First-principles data

formula & space group & case & theory & remark & substitution energy [eV] \\
\hline
SnPb$_{6}$S$_{7}$ & Immm & sulfur-site chlorine (site 4 of 4), 1 in 14 & r2SCAN & doubtful & -0.10 \\